Simulation summary

PBE run on PdAu (space group R-3m), neutral O interstitial, 32-atom cell finished: maximum host-atom displacement = 0.275 Å